Simulation summary

- tetragonal ordered In$_{0.125}$Ga$_{0.625}$Al$_{0.25}$N [P$\bar{4}$m2, tetragonal], silicon-on-nitrogen substitution (next to 1 Al and 3 Ga), 1 in 16: DFT-r2SCAN total spin moment per cell 1 μ_B, maximum local spin moment 0.220 μ_B